Computed values

With r2SCAN, we obtain for intermetallic Au6GaAl3 in P2_1/m, #11 a Fermi-level density of states g(EF) in the presence of SOC of 0.23 per eV per atom.
With r2SCAN, we obtain for barium yttrium tin oxide (Ba4YSn3O12) in Im-3m, #229 a calculated energy gap including spin-orbit interaction of 0.00 eV.
With r2SCAN, we obtain for strontium bismuth tantalum oxide (Sr2BiTaO6) in C2/m, #12 an electron band mass of 0.55 m₀.
Calculations on francium neptunium chloride (Fr2NpCl6) in Fm-3m, #225 with r2SCAN+U yield a mean atomic volume of 35.4 Å³/atom.